DFT results

VCoSi (space group R-3m), neutral H interstitial, 24-atom cell
functional: r²SCAN
total spin magnetic moment of the cell: 1 μB
largest single-site spin moment (m_max): 0.811 μB

Ni6AgS8 (space group R-3), Se substituting for S (next to 1 Ag and 3 Ni), 1 in 16
functional: HSE
remark: doubtful: it includes the strain energy of another functional's geometry
substitution energy E_sub: 0.17 eV

Ge5Si2C (space group Cmm2)
functional: r2SCAN+D3(BJ)-ATM
remark: doubtful
density of states within about 0.4 eV of the Fermi energy: 0.062 states/eV per atom

Ba4Zn2BiSb3 (space group Cm)
functional: r²SCAN
mh* (harmonic average over directions): 0.238 m_e
excess enthalpy over a mechanical mixture of Cmc21 Ba2ZnBi2 and Cmc21 Ba2ZnSb2: 0.066 meV/atom